With r2SCAN+rVV10, we obtain for Ba6CoSc2Ta3O18 (space group R-3m) a bulk modulus of 145 GPa.